ωB97M-V//r2SCAN+rVV10 predicts that the reaction O-H* + Y(MeCp)3 → O-Y(MeCp)2* + MeCpH (Y(MeCp)3 = tris(methylcyclopentadienyl)yttrium) at a full inhibitor layer of butanethiol (bound by BuSH + OH* → C4H9S* + H2O; 3.3 per nm²) on amorphous HfO2 with 6.7 OH/nm² (1.19 nm² cell) (remark: not checked against measurements; a surface atom is drawn up, over an unknown barrier; one patch of a glass that a learned potential made; the separated products may be too high) has a reaction energy from the separated reactants to the separated products of 0.17 eV.